Simulation summary

1. clean Cu(111) surface after addition of 18.2 H/nm², recoil ejection of CuH from the surface, kick along the outward normal to the group CuH as a whole with ligands that it shared with its neighbours, which has 9 Cu-Cu, 2 Cu-H and 2 H-Cu bonds to the surface and whose Cu lies 0.85 Å below the highest atom, 0.66 nm² cell at 0 K: r2SCAN molecular dynamics (remark: not checked against measurements) estimated outward kinetic energy of the ejected Cu atom after a recoil of 5.732 eV 0.12 eV, estimated outward kinetic energy of the ejected Cu atom after a recoil of 6.047 eV 0.44 eV, estimated outward kinetic energy of the ejected Cu atom after a recoil of 7.094 eV 1.48 eV